amorphous InGaZnO4 of low density (4.75 g/cm³), metal atom (of those within 4 Å) whose 1s level changes most at interstitial H (charge +1) by LAK on r²SCAN geometries (remark: such values missed their lab check; a learned potential made the glass; some sites aren't minima in HSE06; some sites include a lasting rearrangement of the glass) -> absolute ⁶⁷Zn C_Q (mean of 11 sites where that metal is Zn) 35.9 MHz, lowest absolute value of C_Q(⁶⁷Zn) across 11 Zn-occupied sites 9.4 MHz, ⁶⁷Zn C_Q magnitude (max of 11 Zn sites) 56.5 MHz, standard deviation (1σ) of the magnitude of the ⁶⁷Zn quadrupolar coupling constant C_Q over 11 Zn sites 17.4 MHz, size of the quadrupole coupling C_Q of ⁶⁷Zn (mean over the 4 sites where it's bonded to 3 O) 51.6 MHz, size of the quadrupole coupling C_Q of ⁶⁷Zn (mean over the 7 sites where it's bonded to 4 O) 26.8 MHz
alpha-cristobalite SiO2(101) with 4.9 surface OCH3 sites/nm², reaction OMe* + BuSH → SBu* + MeOH (BuSH = butanethiol), 1.63 nm² supercell, gas pressure 10 Pa by transition-state theory on ωB97M-V//r²SCAN+rVV10 (remark: not checked against measurements) -> activation energy from the local Arrhenius slope for gaseous product desorption at 250 °C 0.31 eV, 250 °C desorption rate constant of the gaseous product, as log10(k/s⁻¹) 12.6
initially bare Cu(110), after adsorbing 2.8 Br per nm², reaction 1/2 Br2(g) → Br(surface), 0.72 nm² cell by RPBE//r²SCAN+rVV10 (remark: r2SCAN+rVV10 missed its lab check) -> average ΔE of reaction over the coverage range from zero to the present coverage -1.63 eV, avg. reaction energy, initial coverage 1.4 nm⁻², final coverage as stated -1.63 eV
0.5 ML O(3-fold hollow)/Mo(110)-(2×1), surface Mo atom (bonded to O and 10 Mo, and to As of the adsorbate; 1.1 Å below the adsorbate-free surface's top heavy atom) beside intact adsorbed AsH3, 0.89 nm⁻² coverage by r²SCAN on r²SCAN+rVV10 geometries (remark: at best metastable, as a reacted form is lower) -> net Bader charge of the molybdenum atom in the ground state 0.39 e, Bader atomic charge q(Mo) in the core-hole final state, hole charge counted -0.06 e
cubic gallium(III) phosphide, Na_{Ga} defect by HSE06 hybrid DFT -> d_min(Na–P), q = +1 2.68 Å, Δr(Na) from the lattice site, q = +1 0.75 Å, d_min(Na–P), q = 0 2.58 Å, Δr(Na) from the lattice site, q = 0 0.40 Å, d_min(Na–P), q = -1 2.53 Å, Δr(Na) from the lattice site, q = -1 0.36 Å
near-interface oxygen vacancy in a-HfO2/a-InGa3Zn2O8, site in the amorphous InGa3Zn2O8 film, 6.3 Å off interface 2, bonds to 3 gallium and 1 zinc by HSE06 hybrid DFT (remark: one site in one model) -> net spin moment of the cell at charge 0 0.00 μ_B, shortest Ga–Zn separation across the vacancy, charge state 0 2.61 Å
Be-doped wurtzite ZnO with Be on 41.7% of cation sites, zero stress, one Zn28Be20O48 special quasirandom structure (SQS) by r²SCAN+rVV10 (remark: not checked against measurements) -> piezoelectrically stiffened longitudinal sound velocity along the c axis 7.55 km s⁻¹
gas-phase reaction YCl2(NCO) → YCl2 + NCO by r²SCAN-D4//PBE0-D3(BJ) (remark: not checked against measurements) -> bond dissociation enthalpy at 298 K 503.5 kJ mol⁻¹